{"formula": "(110)-oriented ScAg4 surface", "sg": "I4/m, No. 87", "case": "13.8 Å film", "xc": "MVS", "mean density of states in a window of roughly ±0.2 eV centred on EF [states/eV per atom]": 0.561}
{"formula": "B11 TiAu", "case": "Co atom occupying a Ti lattice site, 1 in 16", "xc": "DFT (LDA)", "remark": "doubtful: the result may owe much to the strain of another method's geometry", "spin polarization ratio near the Fermi energy [%]": 0.69, "net spin magnetic moment per cell [Bohr magnetons]": 1.468, "highest spin moment of any atom [Bohr magnetons]": 1.093}